Simulation summary

crystal & case & functional & remark & result \\
\hline
Hf-substituted wurtzite Zn0.67Mg0.33O (cation-site fraction 2.08%) with compensating cation vacancies (cation-site fraction 2.08%) & cell and ions relaxed to zero stress, single Zn30Mg16HfO48 SQS cell & r²SCAN+rVV10 & - & calculated density 4.864 g/cm3; effective polar phonon frequency normal to the c axis 437 cm-1; effective polar-mode frequency along the c-axis 355 cm-1 \\
InGaZnO4 (amorphous, low density, 5.53 g/cm³) & Ga atom (bonded to 4 O; 3.78 Å from the defect) at interstitial H (charge +1; as a hydroxyl; nearest metals In at 2.6 Å, In at 2.6 Å, Zn at 2.8 Å, Ga at 3.0 Å and Ga at 3.0 Å) & r²SCAN & such values missed their lab check; a learned potential made the glass & ⁷¹Ga quadrupole coupling constant (C_Q) -24.7 MHz; electric field gradient asymmetry parameter 0.50 \\